PBE+D3(BJ) run on Mo₄Te₃S₅ in Cm, No. 8, -1.5% (100) biaxial strain finished: mean electron mass = 0.55 electron masses